First-principles data

Task: estimate the harmonic transition-state theory on rev-vdW-DF2 result for the reaction H2* → 2 H* on Ru(0001) precovered with 2.5 (Cp) per nm² (1.59 nm² cell) (remark: this method missed its lab check on clean surfaces' barriers).
Answer: lg(k_rev/s⁻¹) at 300 °C, site-normalised, unit coverages 4.2 and log10 γ (reaction probability per gas-phase collision with the surface, no blocking by the layer, 300 °C) 0.0

Task: estimate the PBEsol ΔSCF on r2SCAN+rVV10 geometries result for a Cl atom (in Cl3Si; bonded to Si) of reacted SiCl4 (split into Cl3Si (on Hf and O) and Cl (on Hf)) on bare, unpassivated (-111) surface of the monoclinic polymorph of HfO2 (at a coverage of 0.76/nm²) (remark: its lab check passed, but had no case like this; other products may be lower).
Answer: Cl 2p3/2 XPS binding energy referred to the vacuum level of the surface before adsorption and calibrated to a single measured peak 205.80 eV

Q: What does HSE06 on r2SCAN geometries give for an O atom (bonded to 1 In and 2 Ga; 2.82 Å from the defect) at interstitial H (charge +1; as a hydroxyl; nearest metals In at 2.7 Å, In at 2.8 Å, In at 2.9 Å, In at 2.9 Å and In at 3.0 Å) in amorphous In-Ga-Zn-O (In:Ga:Zn = 2:3:1) (remark: such values missed their lab check; a learned potential made the glass)?
A: The C_Q (e²qQ/h) of ¹⁷O is 5.55 MHz.

Q: What does PBE0-D3(BJ)//ωB97X-D3(BJ) give for the gas-phase dissociative ionization e⁻ + Al(iBu)Cl2 → AlCl2⁺ + iBu + 2 e⁻ (remark: not checked against measurements)?
A: The thermochemical threshold E_th(0 K) is 11.21 eV.